{"compound": "MgTaPt6", "space_group": "Cmmm", "method": "WC", "remark": "doubtful: it includes the strain energy of another functional's geometry", "energy of mixing from TaPt3 and MgPt3 in the I4/mmm structure [meV/atom]": -2.007}